First-principles data

ordered Zr<sub>0.25</sub>Ti<sub>0.75</sub>Si<sub>2</sub> (Amm2, No. 38) by DFT (r2SCAN) → longest distance from Ti to its first shell of neighbours 2.961 Å
ordered SnZr<sub>0.5</sub>Ti<sub>0.5</sub>O<sub>3</sub> (Pmm2, No. 25), +2% uniaxial strain along [001] by DFT (PBE) → longest distance from Ti to its first shell of neighbours 1.715 Å, mean transverse strain -0.428 %
TiVSi2 (Immm), +3% uniaxial strain along [001] by DFT (PBEsol) → longest distance from Ti to its first shell of neighbours 2.816 Å, mean transverse strain -1.354 %
Si<sub>4</sub>TiV (Amm2, No. 38) by DFT (PBEsol) → longest distance from Ti to its first shell of neighbours 2.772 Å
ordered Hf<sub>0.5</sub>Ti<sub>0.5</sub>O<sub>2</sub> (C2/m, No. 12), +1.6% biaxial strain in the (001) plane by DFT (PBEsol) → longest distance from Ti to its first shell of neighbours 2.009 Å, strain normal to the (001) plane -1.446 %
ordered Hf<sub>0.5</sub>Ti<sub>0.5</sub>I<sub>4</sub> (P2, No. 3), -0.5% uniaxial strain along [100] by PBE+D3(BJ) → longest distance from Ti to its first shell of neighbours 2.951 Å, mean transverse strain 0.113 %
Ge<sub>2</sub>NiSi<sub>2</sub>Ti (C2, No. 5), at 5 GPa by DFT (PBEsol) → longest distance from Ti to its first shell of neighbours 2.730 Å, change in volume -3.637 %
Si<sub>4</sub>TiW (Amm2, No. 38), -1.2% uniaxial strain along [001] by DFT (r2SCAN) → longest distance from Ti to its first shell of neighbours 2.682 Å, mean transverse strain 0.330 %
GeSiTaTi (Pmmm, No. 47), +2% biaxial strain in the (001) plane by DFT (PBE) → longest distance from Ti to its first shell of neighbours 2.589 Å, strain normal to the (001) plane -1.861 %
Ge<sub>2</sub>O<sub>6</sub>Ti (C222, No. 21) by DFT (PBEsol) → longest distance from Ti to its first shell of neighbours 1.798 Å
MoTi (Cmmm, No. 65), at 8 GPa by DFT (PBE) → longest distance from Ti to its first shell of neighbours 3.132 Å, change in volume -4.108 %
Ti4CN3 (Pmmm), +4.5% biaxial strain in the (001) plane by DFT (PBEsol) → longest distance from Ti to its first shell of neighbours 2.204 Å, strain normal to the (001) plane -2.397 %
TiO2(B) (C2/m), -3% biaxial strain in the (001) plane by DFT (PBEsol) → longest distance from Ti to its first shell of neighbours 2.148 Å, strain normal to the (001) plane 2.938 %
PtSi<sub>4</sub>Ti<sub>3</sub> (Pm, No. 6), +2% uniaxial strain along [001] by DFT (PBEsol) → longest distance from Ti to its first shell of neighbours 2.768 Å
O<sub>8</sub>Sn<sub>3</sub>Ti (Immm, No. 71), -1.5% uniaxial strain along [100] by DFT (PBE) → longest distance from Ti to its first shell of neighbours 2.034 Å, mean transverse strain 0.537 %
O<sub>9</sub>SnSr<sub>3</sub>Ti<sub>2</sub> (Cmmm, No. 65) by DFT (PBEsol) → longest distance from Ti to its first shell of neighbours 1.982 Å
ordered TiGe<sub>0.5</sub>Si<sub>1.5</sub> (C2, No. 5), -1.5% biaxial strain in the (001) plane by DFT (PBEsol) → longest distance from Ti to its first shell of neighbours 2.760 Å, strain normal to the (001) plane 0.459 %
PdSi<sub>2</sub>Ti (Pmn2<sub>1</sub>, No. 31), +2% uniaxial strain along [100] by DFT (PBE) → longest distance from Ti to its first shell of neighbours 3.375 Å, mean transverse strain -0.833 %
ordered Hf<sub>0.25</sub>Zr<sub>0.25</sub>Ti<sub>0.5</sub>O<sub>2</sub> (C222, No. 21), +4.5% biaxial strain in the (001) plane by DFT (PBE) → longest distance from Ti to its first shell of neighbours 2.034 Å, strain normal to the (001) plane -5.219 %
ordered Hf<sub>0.25</sub>Ti<sub>0.75</sub>Si (Pm, No. 6), +3% biaxial strain in the (001) plane by DFT (r2SCAN) → longest distance from Ti to its first shell of neighbours 2.813 Å, strain normal to the (001) plane -2.362 %
Si<sub>4</sub>Ti<sub>3</sub>V (Pm, No. 6), at 10 GPa by DFT (PBEsol) → longest distance from Ti to its first shell of neighbours 2.679 Å, change in volume -5.378 %
titanium monosilicide (Cmmm, No. 65) by DFT (PBEsol) → longest distance from Ti to its first shell of neighbours 2.801 Å
titanium orthosilicate (C2, No. 5), +1.5% biaxial strain in the (001) plane by DFT (PBEsol) → longest distance from Ti to its first shell of neighbours 1.812 Å, strain normal to the (001) plane -1.645 %
AlLiO<sub>6</sub>Ti<sub>2</sub> (Pmm2, No. 25), at 9 GPa by DFT (PBE) → longest distance from Ti to its first shell of neighbours 1.892 Å, change in volume -21.69 %